Simulation summary

At the DFT (r2SCAN) level, an In atom (bonded to 5 O; 3.94 Å from the defect) at interstitial H (charge +1; as a hydroxyl; nearest metals Ga at 2.5 Å, Zn at 2.6 Å, Zn at 2.8 Å, In at 2.9 Å and In at 2.9 Å) in amorphous In-Ga-Zn oxide (In:Ga:Zn = 2:3:1) (remark: not checked against measurements; a learned potential made the glass; without the cell's charged background, about 0.2 eV higher per unit of positive charge; with the core hole its sign may differ) shows an initial-state ΔBE(In 1s) vs. the In mean in the defect-free film of -0.13 eV and an In 1s BE shift (initial state only, same atom, defective minus pristine) of 0.05 eV.